Simulation summary

HgZn4S5 (I-4), (001) in-plane biaxial strain of -0.8%; PBEsol; static ε_r: 10.6
RbNaMgO2 (C2/c), +1.5% biaxial strain in the (001) plane; r2SCAN; static ε_r: 11.3
MgCd2C3N6 (C2/m); PBEsol; static ε_r: 10.9
Ba2GaNbO6 (Fm-3m); r2SCAN; static ε_r: 32.9
Sr5S4Se (C2/m); PBEsol; static ε_r: 11.6
Cs3AuBr2 (Immm); r2SCAN; static ε_r: 5.5
NaHClBr (Cm), +1.5% biaxial strain in the (100) plane; r2SCAN+D3(BJ); static ε_r: 7.9
tetragonal perovskite PTO, [001], [100] shear strain component = +0.75%; r2SCAN (remark: doubtful: two programs disagree under PBEsol); static ε_r: 39.8; vs measured: unstrained PbTiO3 (tetragonal perovskite, P4mm): static permittivity 200 (298 K)
Li2CdBr4 (P-42m); r2SCAN; static ε_r: 5.3
Al4GeSnO10 (Amm2); r2SCAN; static ε_r: 13.7
Ag2MgSnCl6 (R3); r2SCAN; static ε_r: 16.0
HgZn3Se4 (P-43m); r2SCAN (remark: doubtful: two programs disagree under PBEsol); static ε_r: 12.2
Ba3SrAu2O4Br2 (Cm); PBEsol; static ε_r: 8.9
LaLiSTe (R-3m); PBEsol; static ε_r: 13.3
Na3AlAs2 (Ibam); r2SCAN; static ε_r: 15.1
yttrium oxyorthogermanate (Y2GeO5) (Cmc2_1), (001) in-plane biaxial strain of -1%; PBEsol; static ε_r: 13.9
SnO2 (Ibam); PBEsol; static ε_r: 9.9; vs measured: SnO2 (P42/mnm): static permittivity 12.5
Na2LiTaO4 (Cm); r2SCAN; static ε_r: 58.0
silver indium telluride (AgInTe2) (I-42m), +1% biaxial strain in (110), no Poisson relaxation; PBEsol (remark: doubtful); static ε_r: 13.4; vs measured: unstrained AgInTe2 (I-42d): static permittivity 8.1 (300 K, E perpendicular to [111])
orthorhombic beryllium silicon nitride, (001) in-plane biaxial strain of -0.8%; r2SCAN; static ε_r: 8.3
NaGaO2 (R-3m), +1% biaxial strain in the (0001) plane; r2SCAN; static ε_r: 10.7
LaInCN2O2 (P3m1), in the LaYCN2O2 lattice; r2SCAN; static ε_r: 24.6
Na2Li4AsSb (Pmm2); PBEsol (remark: doubtful); static ε_r: 15.1
CsLiI2 (P4/nmm), -1.5% [001] uniaxial strain; PBEsol; static ε_r: 8.0